Calculated properties

DFT-HSE06 run on interstitial H near the interface of SiO2 on relaxed Si0.25Ge0.75(001), 0.4 Å into Si0.25Ge0.75 from interface 1, Si coordination 2 (charge +1) and 1 (charge -1) (remark: one site in one model; a metastable level; this method missed its lab check) finished: +1/0 trap level above the Si0.25Ge0.75 valence band edge = 0.72 eV, energy from the +1/0 defect transition level up to the Si0.25Ge0.75 CBM = 0.11 eV, +1/0 trap level above the valence band edge of amorphous SiO2 = 5.08 eV, energy from the +1/0 transition level up to the amorphous SiO2 CBM = 2.39 eV